Co$_2$NiPt$_3$Si$_6$ (Pm, no. 6) / rSCAN (remark: doubtful: it includes the strain energy of another functional's geometry) / E$_{mix}$ (ref. CoNi$_2$Si$_3$ and CoPt$_2$Si$_3$, both P21/m): 12.00 meV per atom